Task: estimate the PET-OMAD-S+D3(BJ) (machine-learned potential) result for Al5As3Sb2 (space group C2).
Answer: shear modulus (VRH average) 33.24 GPa and isotropic Young's modulus in the Voigt–Reuss–Hill (VRH) scheme 85.08 GPa